First-principles data

When MoCl5 adsorbed on a full inhibitor layer of (dimethylamino)trimethylsilane (bound by SiMe3(NMe2) + H* → SiC3H9* + C2H7N; 0.7 per nm²) on methylated a-SiO2 slab modeling SiOCH, bearing 2.8 Si-CH3 groups and 1.4 OH groups per nm² (lateral cell area 1.45 nm², under 10 Pa of gas) is calculated with transition-state theory on HSE06-D3(BJ)//r2SCAN+rVV10 (remark: not checked against measurements; one patch of a glass that a learned potential made; the slab may have a lower form; with estimated vibrations), the log10 of the fractional coverage of physisorbed or chemisorbed intact molecules in equilibrium with the gas at 400 °C, not counting reactions is -7.9.